Computed values

Be2ZnCdTe4 (beryllium zinc cadmium telluride) (#7) was studied in HSE06, where its theoretical Eg equals 2.75 eV.